DFT results

| crystal | symmetry | system | functional | remark | result |
|---|---|---|---|---|---|
| lithium iridium hydride Li<sub>3</sub>IrH<sub>6</sub> | Pnma, No. 62 | - | r2SCAN meta-GGA | - | energy above the ground-state hull 0.0 meV/atom; energy of cohesion 3.12 eV per atom; calculated density 4.26 g/cc; E<sub>form</sub> (SOC) -0.529 eV per atom |
| lithium chromium sulfide LiCrS<sub>2</sub> | P-3m1, No. 164 | at 600 K | r2SCAN meta-GGA | - | third-order force as a percentage of the second-order force for classical thermal displacements 23; 100 × τ<sub>4ph</sub>⁻¹/τ<sub>total</sub>⁻¹ for heat-carrying modes 24; percentage of κ<sub>lat</sub> carried by phonon coherences 7 |
| BiCoO(AsO<sub>4</sub>) | P-1, No. 2 | at 300 K | r²SCAN+U | - | median phonon MFP for thermal transport 41 nm; median group velocity v<sub>g</sub> of the heat carriers 2.2 km s⁻¹; median relaxation time τ of the heat carriers 15 ps |
| Mg<sub>2</sub>SnSiAs<sub>4</sub> | I-4, No. 82 | - | r²SCAN+SOC | - | intrinsic a-axis thermopower at 900 K -356 μV K⁻¹; S<sub>c</sub> (undoped, 900 K) -206 μV K⁻¹ |
| calcium indium nitride Ca<sub>4</sub>In<sub>2</sub>N | I4<sub>1</sub>/amd, No. 141 | electrons in the conduction band | r²SCAN+SOC | The undoped crystal's own electrons and holes change the coefficient by 10 μV/K or more up to 10²¹ per cm³ at 300 K, up to 10²¹ at 600 K and up to 10²¹ at 900 K, and the second set's often at heavier doping and lower temperature too. Those values, of which some even have their sign reversed, hang on the overlap, and on giving electrons and holes the same relaxation time. r2SCAN can close a real gap. HSE06 gives these bands no gap | 300 K Seebeck coefficient when doped to 1e+18 carriers per cubic centimeter 12 μV K⁻¹; 300 K Seebeck coefficient when doped to 1e+19 carriers per cubic centimeter 12 μV K⁻¹; 300 K Seebeck coefficient when doped to 1e+20 carriers per cubic centimeter 11 μV K⁻¹; 300 K Seebeck coefficient when doped to 1e+21 carriers per cubic centimeter 9 μV K⁻¹ |
| Sc2TeS2 | Immm | - | r²SCAN+SOC | The undoped crystal's own electrons and holes change the coefficient by 10 μV/K or more up to 10¹⁸ per cm³ at 900 K, and the second set's often at heavier doping and lower temperature too. Those values hang on the gap, and on giving electrons and holes the same relaxation time. r2SCAN usually makes a gap too narrow. HSE06 gives these bands a gap of 1.43 eV | intrinsic σ/τ at 600 K 0.00040 ×10¹⁸ per Ω m s; intrinsic σ/τ at 900 K 0.017 ×10¹⁸ per Ω m s |
| silver zinc indium telluride AgZnInTe<sub>3</sub> | Cm, No. 8 | - | r²SCAN+rVV10 | - | mean vibrational wavenumber of the Ag sublattice 81 cm^-1; mean vibrational wavenumber of the Zn sublattice 134 cm^-1; mean vibrational wavenumber of the In sublattice 116 cm^-1; mean vibrational wavenumber of the Te sublattice 110 cm^-1 |
| potassium samarium selenide KSmSe<sub>2</sub> | R-3m, No. 166 | - | r²SCAN and r²SCAN+rVV10 | - | max. polar LO freq. 208 cm^-1 |
| CuZnSnO4 | Imma | at 300 K | r2SCAN meta-GGA | - | a-axis lattice thermal conductivity 19 W m-1 K-1; lattice thermal conductivity κ<sub>l</sub> in the b direction 22 W m-1 K-1; κ<sub>ph</sub> ∥ c 15 W m-1 K-1 |
| Y<sub>2</sub>O<sub>2</sub>(CN<sub>2</sub>) (yttrium oxide carbodiimide) | P-3m1, No. 164 | at 600 K | r2SCAN meta-GGA | - | frequency ω at which the normalized cumulative κ<sub>L</sub> of 100 nm grains reaches 50% 110 cm^-1; frequency ω at which the normalized cumulative κ<sub>L</sub> of 100 nm grains reaches 90% 213 cm^-1 |
| calcium titanium oxide Ca<sub>2</sub>TiO<sub>4</sub> | I4/mmm, No. 139 | mobile holes (h⁺) | r²SCAN+SOC | - | peak τ-scaled power factor σS²/τ at room temperature 14 ×10¹⁰ W/(m K² s); peak τ-scaled power factor σS²/τ at 600 K 34 ×10¹⁰ W/(m K² s); peak τ-scaled power factor σS²/τ at 900 K 50 ×10¹⁰ W/(m K² s) |
| Ba4FeTi2O10 | Cmce | - | HSE06 hybrid DFT | - | high-frequency dielectric constant ε<sub>∞</sub> 4.35; refraction index 2.09; optical anisotropy Δn 0.074; below-gap reflectance 0.124; clamped-ion polarisability 31.3 Å³ per formula unit |